Computed values

Q: What does DFT-r2SCAN give for a Si vacancy near the interface between SiO2 and relaxed Si0.5Ge0.5(001) (0.8 Å into the Si0.5Ge0.5 from interface 2, at a site bonded to 1 Ge + 2 O + 1 Si) (remark: one site in one model; the defect moves or rebonds away from this site; the same calculation in HSE06 missed its lab check)?
A: The -1/-2 trap level above the Si0.5Ge0.5 valence band edge is 0.41 eV.

Task: estimate the DFT-r2SCAN result for substitutional vanadium on the aluminum site in α-aluminum oxide (μ_tot(q = +2) = 0 μB, μ_tot(q = +1) = 1 μB) (remark: such values missed their lab check).
Answer: spectral width of the emission at T = 0 K (e⁻ capture, initial q = +2) 0.74 eV

Task: estimate the one-shot HSE06 on r2SCAN+rVV10 orbitals and geometries result for a free-standing Hf0.5Zr0.5O2 slab (parent phase: polar orthorhombic Pca21, orientation: (001), cation layers: 6) (polar axis c, Hf and Zr in alternate planes, 1×2 cell, with 2 × (OH⁻ added on the positive face and H⁺ added on the negative face), doped with 1 La for Hf and 1 F for O per 53 Å² cell, dopants in the outermost cation layer at the polarization's negative face) (remark: not checked against measurements; sensitive to the arrangement of H; the k-mesh can miss a band edge).
Answer: ionization energy (IE) of the surface toward which the polarization points 7.62 eV, IP (P⁻ surface) 6.64 eV, depth of the conduction band minimum below the vacuum level of the positive polar face 2.21 eV, depth of the conduction band minimum below the vacuum level of the negative polar face 1.23 eV and calculated energy gap (counting any surface states) 5.41 eV

Q: What does r2SCAN ΔSCF on r2SCAN+rVV10 geometries give for a surface F atom (bonded to Hf; accepting an H bond from Br; 1.5 Å below the adsorbate-free surface's top heavy atom) beside intact adsorbed HBr on non-crystalline HfO2 carrying 6.7 fluorine atoms per nm² of surface (coverage 0.84 × 10¹⁴ cm⁻²) (remark: its lab check passed, but had no case like this; one small patch, and a learned potential made the glass; the surface is metastable, as it has a lower form; at best metastable, as a reacted form is lower; a bond of the surface opens)?
A: The F 1s binding energy (referenced to the vacuum level of the adsorbate-free surface, calibrated to one measured line) is 691.46 eV.

Q: What does DFT-r2SCAN give for C on Si's site next to O on C's site in 3C-SiC in F-43m (3C polytype, charge +1, C3v symmetry)?
A: The average distance between the defect C atom and 3 neighboring C atoms is 1.572 Å, the average distance between the defect O atom and 3 neighboring Si atoms is 1.840 Å and the total spin magnetic moment is 1 μ_B.

Task: estimate the HSE06 on r2SCAN geometries result for a Zn atom (bonded to 4 O at 1.97 to 2.03 Å) in amorphous ternary oxide containing indium and zinc in a mole ratio of 1 to 3 (defect-free quenched configuration #6) (remark: such values missed their lab check; a learned potential made the glass).
Answer: ⁶⁷Zn quadrupole coupling C_Q (eQV_zz/h) 15.5 MHz

Q: What does r2SCAN+rVV10 give for the band of the C-H stretch of CH3 bonded to two Rh (the higher in wavenumber of 2 such; one mode per cell) at the reacting site after the step OMe* → O* + CH3* (earlier: OMe is adsorbed alone) on adsorbate-free Rh(111) (supercell cross-section 1.0 nm²) (remark: the product may have lower forms)?
A: The average bond length for the stretching mode is 1.095 Å and the Cartesian harmonic force constant k coupling the two atoms along their bond is 29.9 eV/Å².

Q: What does r2SCAN+rVV10//rev-vdW-DF2 give for the reaction Ru(cyclo[C(CHCH3)CHCHCHCH])(dmpd)* → Ru(dmpd)* + cyclo[C(CHCH3)CHCHCHCH]* on Ru(0001) (dmpd: 2,4-dimethylpentadienyl) (remark: the same calculation in rev-vdW-DF2 missed its lab check; an adsorbate's ring lies on the surface, and has nearly left its metal)?
A: The energy barrier for the surface reaction from the adsorbed initial state is 0.69 eV.

Task: estimate the HSE06-D3(BJ)//r2SCAN+rVV10 result for the reaction O-BiCl2* + Sb(SiMe3)3 → O-BiCl(Sb(SiMe3)2)* + SiMe3Cl (ligand swap with a co-reactant; following O-H* + BiCl3 → O-BiCl2* + HCl; the grafted Bi is bonded to one O of the surface) on alpha-cristobalite SiO2 (101) surface, single silanol coverage 4.9 /nm² (periodic surface cell, 1.63 nm²) (remark: not checked against measurements).
Answer: barrier height referenced to the adsorbed state 0.95 eV, energy of the transition state above the separated reactants -0.46 eV, reverse barrier from the adsorbed products 0.98 eV and overall kinetic barrier for reaction and desorption (largest cumulative climb between any state and a later one) 0.95 eV

Q: What does rev-vdW-DF2//r2SCAN+rVV10 give for the reaction O-H* + O-Zr(C5H5)(NMe2)2* → (O)2Zr(C5H5)(NMe2)* + HNMe2 (later ligand exchange; following O-H* + ZrCp(NMe2)3 → O-Zr(C5H5)(NMe2)2* + HNMe2; the grafted Zr is bonded to one O and one OH of the surface) on hydroxylated hexagonal La2O3(0001), with 10.0 OH per nm² (1.20 nm² cell) (remark: not checked against measurements; may be largely strain; other bonds change too)?
A: The net reaction energy to the desorbed, separated products is 0.30 eV, the reaction energy with products still adsorbed is -0.26 eV and the E_des (product) is 0.56 eV.

Task: estimate the DFT-r2SCAN result for a free-standing (101) slab, 0.75 nm thick, of copper dialuminide in I4/mcm (12-atomic-layer slab, Al-terminated on both sides, unrelaxed spacing of 0.34 Å to the subsurface Cu layer, ordered O adlayer of 4.3 atoms/nm² on the top surface).
Answer: vertical distance of oxygen above the slab's uppermost atom -0.38 Å and shortest O–Al adsorbate–substrate distance 1.78 Å

Task: estimate the r2SCAN ΔSCF on r2SCAN+rVV10 geometries result for an N atom (bonded to H and 2 C, and to Si of the surface) of intact adsorbed pyrrole on clean NiSi(010) (Pnma setting, b the shortest axis) (coverage 0.89 × 10¹⁴ cm⁻²) (remark: its lab check passed, but had no case like this; the thin slab distorts; the surface is metastable, as it has a lower form).
Answer: BE(N 1s) relative to the Fermi edge with single-line experimental calibration 400.57 eV

Q: What does LAK on r2SCAN geometries give for an O atom (bonded to 3 In and 1 Ga; 3.56 Å from the defect) at an O vacancy (charge 0; the missing O was bonded to 3 In and 1 Ga; nearest metals Ga at 1.6 Å, In at 2.0 Å, In at 2.3 Å, In at 2.7 Å and Ga at 3.4 Å) in amorphous In-Ga oxide (In:Ga = 3:1) (remark: such values missed their lab check; a learned potential made the glass; it may ionize in a larger cell)?
A: The C_Q(¹⁷O) is 2.43 MHz.

Task: estimate the r2SCAN on HSE06 geometries result for a complex of substitutional lithium on the aluminum site and substitutional magnesium on the aluminum site in aluminum nitride (charge -1, spin 1, about Cs symmetry, nucleus: N with 2 Al at 1.85 Å, 1 Mg at 2.02 Å and 1 Li at 2.15 Å, with the most spin).
Answer: ¹⁴N quadrupole coupling constant e²qQ/h 5.53 MHz and Voronoi spin population of the atom 0.726 electrons

Q: What does r2SCAN ΔSCF on r2SCAN+rVV10 geometries give for a C atom (in C6H6N; bonded to H and 2 C, and to Mo of the surface; C-C 1.43 to 1.45 Å, C-surface Mo 2.39 Å) of the adsorbed product of the step aniline → NHPh* + H* (aniline dissociates at a bond to H) on adsorbate-free Mo(110) (coverage 0.89 × 10¹⁴ cm⁻²) (remark: not checked against measurements; the product may have lower forms)?
A: The core-level C 1s binding-energy shift (relative to C bonded to H and 2 C in gaseous aniline, C-C 1.39 to 1.40 Å, after adding the adsorbate-free surface's work function) is -0.71 eV, the initial-state part of the C 1s shift (relative to C bonded to H and 2 C in gaseous aniline, C-C 1.39 to 1.40 Å, after adding the adsorbate-free surface's work function) is 2.13 eV and the final-state (screening) part of the C 1s shift (relative to C bonded to H and 2 C in gaseous aniline, C-C 1.39 to 1.40 Å, after adding the adsorbate-free surface's work function) is -2.84 eV.

Q: What does RPBE on r2SCAN geometries give for Bi migration by the vacancy mechanism in TaC in Fm-3m (on C's site, paired with a vacancy of C) (remark: not checked against measurements; activation energies built on it missed their lab check)?
A: The Em (3D) is 3.70 eV and the peak energy of the highest impurity–vacancy exchange step, measured from the most strongly bound impurity–vacancy pair is 3.50 eV.

Task: estimate the PBE0-D3(BJ)//ωB97X-D3(BJ) result for the reactant complex of the gas-phase abstraction Ru(EtCp)(dmpd) + F → Ru(cyclo[C(CH2CH2)CHCHCHCH])(dmpd) + HF (doublet; dmpd: 2,4-dimethylpentadienyl) (remark: not checked against measurements).
Answer: H − H(separated reactants) at 298 K -231.7 kJ mol⁻¹

Task: estimate the r2SCAN+rVV10 result for SiMe4 adsorbed on bare Pt(111) (undissociated, 0.94 molecules/nm²).
Answer: Bader charge on the adsorbate (net, positive for electron loss) 0.05 e and ΔWF on adsorption -0.55 eV

Q: What does DD-PBE0 give for the N dopant at the O site of amorphous Ga-Zn-O with cation ratio Ga:Zn = 1:2 (Fermi level at Ec, μ referenced to ½E[N2] and ½E[O2]) (remark: a learned potential made the glass; not checked against measurements, and a related check on crystals missed)?
A: The σ(E_f) over sites, q = +1 is 0.49 eV and the σ(E_f) over sites, q = -1 is 0.35 eV.

Task: estimate the PBEsol ΔSCF on r2SCAN+rVV10 geometries result for a Cl atom (bonded to Si of the surface) of reacted BCl3 (split into BCl2 (on Ge) and Cl (on Si)) on clean p(2×2)-reconstructed Si0.5Ge0.5(100) surface with asymmetric dimers (coverage 0.82 × 10¹⁴ cm⁻²) (remark: its lab check passed, but had no case like this; one random arrangement of the alloy; other products may be lower).
Answer: Cl 2p3/2 binding energy (referenced to the vacuum level of the adsorbate-free surface, calibrated to one measured line) 203.82 eV

Task: estimate the r2SCAN with half a core hole result for an O atom (neighbours Ga at 1.87 Å (which has 5 O), Ga at 1.96 Å (5 O), Ga at 1.99 Å (5 O)) in amorphous ternary oxide containing indium and gallium in a mole ratio of 1 to 5 (non-defective cell, melt-quench realization 4, spectrum broadened by 1 eV, photon energies calibrated using the experimental ZnO peak) (remark: not checked against measurements; a learned potential made the glass).
Answer: O K-edge σ_abs at peak 1 of 3 1.36 Mb, oxygen K-edge photoabsorption cross section at peak 2 of 3 1.09 Mb and O K-edge absorption cross section at the 3rd of 3 peaks 0.48 Mb

Q: What does rev-vdW-DF2 give for an ordered monolayer of the phosphonic acid C18H39O3P (R-PO(OH)2 → RPO3H* + ½ H2, R = octadecyl) on pristine (100) face of ZrN (4.77 molecules per square nanometre, with 1 in the computational cell)?
A: The number of gauche dihedrals in the tail chains is 0 per cell, the average number of bonds anchoring the adsorbate to the surface is 2 per molecule and the average distance from the adsorbate's O to the surface Zr atoms it is bonded to is 2.20 Å.

Q: What does HSE06 on r2SCAN geometries give for an O atom (neighbours Ga at 1.85 Å (which has 3 O), Ga at 1.85 Å (4 O), In at 2.24 Å (6 O); 2.82 Å from the defect) at interstitial H (charge -1; as H on metal; nearest metals Ga at 1.6 Å, In at 2.0 Å, In at 3.1 Å, In at 3.3 Å and In at 3.4 Å) in amorphous In-Ga-Zn-O (In:Ga:Zn = 4:1:1) (remark: such values missed their lab check; a learned potential made the glass; usually not the lowest form at this charge; includes a lasting rearrangement of the glass)?
A: The C_Q(¹⁷O) is 6.70 MHz and the quadrupolar asymmetry parameter ηQ is 0.62.

Task: estimate the rev-vdW-DF2 result for N2H4 adsorbed on Ir(100).
Answer: shortest N–Ir bond length between adsorbate and surface 2.15 Å, r(N–H) within the adsorbate 1.03 Å and N–N bond distance in the adsorbate 1.46 Å